According to r2SCAN+rVV10, Zn_3 on fully CH3-terminated Si(111) (one CH3 on each top Si atom) (energetically preferred 3D or upright adsorption geometry) has a shortest Zn-Zn distance in the cluster of 2.70 angstrom, a nearest-neighbor distance to a surface H atom of 3.03 angstrom, a total Bader charge of the cluster of 0.04 e, a net Hirshfeld spin moment of the cluster of 0.0 Bohr magnetons and a cluster–support adhesion energy, E_adh (gas-phase cluster fixed in the adsorbed geometry as reference, positive for binding) of 0.24 eV.